Computed values

Q: What does r2SCAN+rVV10 give for C₁₂H₂₄N₂O₆S₂V [P1]?
A: The mean Bader basin volume (N) is 10.2 Å³, the mean Bader basin volume (H) is 5.6 Å³, the mean Bader basin volume (V) is 7.7 Å³, the mean Bader basin volume (C) is 7.8 Å³, the mean Bader basin volume (O) is 16.8 Å³ and the mean Bader basin volume (S) is 25.9 Å³.